{"formula": "WNb2C2Si", "sg": "No. 194", "xc": "PBEsol+DMFT", "highest long-lived on-site d-electron moment in the paramagnetic (PM) phase [μB]": 0.093, "max. d-shell μ_inst [μB]": 1.696, "ratio of the quasiparticle effective mass to the band mass": 1.046}
{"formula": "SrCoSi", "sg": "P4/nmm", "xc": "PBEsol+DMFT", "highest long-lived on-site d-electron moment in the paramagnetic (PM) phase [μB]": 0.097, "max. d-shell μ_inst [μB]": 1.349, "ratio of the quasiparticle effective mass to the band mass": 1.130}
{"formula": "CoSn", "sg": "P21/m", "case": "on the lattice of AuSn", "xc": "PBEsol+DMFT", "highest long-lived on-site d-electron moment in the paramagnetic (PM) phase [μB]": 1.050, "max. d-shell μ_inst [μB]": 1.672, "ratio of the quasiparticle effective mass to the band mass": 2.970}
{"formula": "ordered Co2Ge0.5Si0.5", "sg": "No. 123", "xc": "PBEsol+DMFT", "highest long-lived on-site d-electron moment in the paramagnetic (PM) phase [μB]": 0.313, "max. d-shell μ_inst [μB]": 1.406, "ratio of the quasiparticle effective mass to the band mass": 1.611}
{"formula": "infinite-layer CaCuO2", "xc": "PBEsol+DMFT", "highest long-lived on-site d-electron moment in the paramagnetic (PM) phase [μB]": 0.216, "max. d-shell μ_inst [μB]": 0.788, "ratio of the quasiparticle effective mass to the band mass": 1.973}
{"formula": "Ta2V3Cr intermetallic", "sg": "No. 166", "xc": "PBEsol+DMFT", "highest long-lived on-site d-electron moment in the paramagnetic (PM) phase [μB]": 0.103, "max. d-shell μ_inst [μB]": 1.980, "ratio of the quasiparticle effective mass to the band mass": 1.154}
{"formula": "Sc3Co", "sg": "P63/mmc", "xc": "PBEsol+DMFT", "highest long-lived on-site d-electron moment in the paramagnetic (PM) phase [μB]": 0.176, "max. d-shell μ_inst [μB]": 1.485, "ratio of the quasiparticle effective mass to the band mass": 1.100}
{"formula": "titanium germanide (TiGe)", "sg": "No. 62", "xc": "PBEsol+DMFT", "highest long-lived on-site d-electron moment in the paramagnetic (PM) phase [μB]": 0.076, "max. d-shell μ_inst [μB]": 1.645, "ratio of the quasiparticle effective mass to the band mass": 1.160}
{"formula": "CrTiSi3C5", "sg": "P3m1", "xc": "PBEsol+DMFT", "highest long-lived on-site d-electron moment in the paramagnetic (PM) phase [μB]": 1.809, "max. d-shell μ_inst [μB]": 2.428}
{"formula": "IrRh5Ni3 intermetallic", "sg": "No. 157", "xc": "PBEsol+DMFT", "highest long-lived on-site d-electron moment in the paramagnetic (PM) phase [μB]": 0.258, "max. d-shell μ_inst [μB]": 1.296, "ratio of the quasiparticle effective mass to the band mass": 1.507}
{"formula": "WRu3Ga2 intermetallic", "sg": "No. 123", "xc": "PBEsol+DMFT", "highest long-lived on-site d-electron moment in the paramagnetic (PM) phase [μB]": 0.077, "max. d-shell μ_inst [μB]": 1.497, "ratio of the quasiparticle effective mass to the band mass": 1.100}
{"formula": "copper niobium vanadium oxide (CuNbVO6)", "sg": "No. 1", "xc": "PBEsol+DMFT", "highest long-lived on-site d-electron moment in the paramagnetic (PM) phase [μB]": 0.788, "max. d-shell μ_inst [μB]": 1.450}